First-principles data

- α-cristobalite SiO2(101) with 4.9 single silanols per nm², band of the antisymmetric Mo-Cl stretch of Cl bonded to Mo (one mode per cell) at the reacting site after the step O-MoCl4* + H2O + H2O → O-MoCl3(OH)* + HCl + H2O (earlier: MoCl5 binds at O-H and loses Cl as HCl), 1.6 nm² cell: rev-vdW-DF2 (remark: the product may have lower forms) average bond length for the stretching mode 2.314 Å
- otherwise H-terminated Si(110), band of the Ge-H stretch of GeH3 bonded to Si (one mode per cell) at the reacting site after the step GeH4(g) → GeH3* + H* (at two bonded surface atoms (bare Si and bare Si)), supercell cross-section 1.3 nm²: r2SCAN+rVV10 (remark: the product may have lower forms) average bond length for the stretching mode 1.524 Å, longitudinal Cartesian force constant between the bonded atoms 16.1 eV/Å²
- β-Si3N4(0001) with 6.0 NH2 and 6.0 NH per nm², band of the Mo-C stretch of C bonded to Mo and O (the lower in wavenumber of 2 such; one mode per cell) at the reacting site after the step Mo(CO)6 → Mo(CO)5* + CO, 1.5 nm² cell: rev-vdW-DF2 (remark: the product may have lower forms) average bond length for the stretching mode 2.017 Å